First-principles data

crystal	system	method	remark	result
aqueous Si-Si cleavage reaction between HF and the Si(OH)3-SiH3 cluster model of silicon	no further explicit waters, etchant at 1 mol/L, direct path with no adduct	DLPNO-CCSD(T)/CBS//B3LYP-D4 plus ωB97M-V/SMD solvation	this method missed its lab check; the change with temperature is unreliable	log10 of the per-bond transition state theory rate in s⁻¹ at 80 °C in 1 M etchant -14.3
reaction of HF with SiH(GeH3)2–GeH3 (model compound for SiGe) that cleaves the Si–Ge linkage in aqueous solution	3 further explicit waters, etchant at 1 mol/L, associative path	PBE0-D3(BJ)/SMD//B3LYP-D4	this method missed its lab check; the change with temperature is unreliable; ωB97M-V's barriers for Ge and SiGe are far above those from measured etch rates	log10 of the per-bond transition state theory rate in s⁻¹ at 80 °C in 1 M etchant -4.9
the aqueous cleavage of the Hf-O bond of Hf(OH)3-OHf(OH)3 (a cluster model of HfO2) by H3PO4	3 further explicit waters, etchant at 1 mol/L, a path on which the metal first binds the new group	PBE0-D3(BJ)/SMD//B3LYP-D4	this method missed its lab check; the change with temperature is unreliable; a lower path may exist; the metal has fewer neighbors than in many solids, so may react far more easily than its film; the metal may hold too few waters; ωB97M-V's barriers on metals are below measured ones; forms with a further bridge, which can be much lower, were left out	log10 of the per-bond transition state theory rate in s⁻¹ at 80 °C in 1 M etchant 5.9; log10 of the per-bond transition state theory rate in s⁻¹ at 160 °C in 1 M etchant 7.3
oxidative attack of H2SO5 on the Si–Si bond of Si(SiH3)2(OH)–SiH3 (a cluster representing silicon) in water	3 further explicit waters, etchant at 1 mol/L, its parts already together, multistep oxidation	r2SCAN-D4/SMD//B3LYP-D4	this method missed its lab check; the change with temperature is unreliable	common logarithm of the transition-state theory (TST) rate per bond per second with 1 molar pre-associated etchant at 80 °C 1.0; common logarithm of the transition-state theory (TST) rate per bond per second with 1 molar pre-associated etchant at 130 °C 1.3
H3O⁺-mediated hydrolysis of the Si–O bond of Si(OCH2CH3)3-OCH2CH3 in water	3 further explicit waters, etchant at 1 mol/L, associative path	PBE0-D3(BJ)/SMD//B3LYP-D4	this method missed its lab check; the change with temperature is unreliable; probably too high, as the hydronium must stay beside the bond	log10 of the per-bond transition state theory rate in s⁻¹ at 80 °C in 1 M etchant -1.5; log10 of the per-bond transition state theory rate in s⁻¹ at 160 °C in 1 M etchant -0.7
Si–Ge bond cleavage in Si(GeH3)2(OH)-GeH3 (a cluster model of SiGe) by HF2⁻ in aqueous solution	3 further explicit waters, etchant at 1 mol/L, associative path	r2SCAN-D4/SMD//B3LYP-D4	this method missed its lab check; the change with temperature is unreliable; ωB97M-V's barriers for Ge and SiGe are far above those from measured etch rates	log10 of the per-bond transition state theory rate in s⁻¹ at 80 °C in 1 M etchant 3.3
aqueous cleavage of the Si-O bond of Si(OH)2-O in the ring Si(OH)2O(SiH2O)3 (a cluster model of SiO2) by F⁻	3 further explicit waters, etchant at 1 mol/L, associative path	ωB97M-V/C-PCM//B3LYP-D4	this method missed its lab check; the change with temperature is unreliable	log10 of the per-bond transition state theory rate in s⁻¹ at 80 °C in 1 M etchant 3.2
aqueous oxidation of the Si-H bond of Si(OH)-H on an edge of a ten-atom cage cut from silicon and capped with H, as on a (100) face (a cluster model of silicon) by peracetic acid	3 further explicit waters, etchant at 1 mol/L, multistep oxidation	LC-ωPBE-D3(BJ)/SMD//B3LYP-D4	this method missed its lab check; the change with temperature is unreliable	log10 of the per-bond transition state theory rate in s⁻¹ at 80 °C in 1 M etchant -5.2